First-principles data

At the DFT-r2SCAN level, a hexagonal intermetallic DyNiAl(112̄1) slab [P6̄2m] shows a non-dissociative CH₄ adsorption energy with the r2SCAN functional of -0.24 eV. At the DFT-r2SCAN level, orthorhombic intermetallic CrAl₆ [Cmcm] shows a ρ_calc of 3.23 g/cc, an energy above the lowest-energy combination of other phases of 80 meV/atom, an E_coh of 3.61 eV atom⁻¹ and a D(E_F) of 0.40 per eV per atom.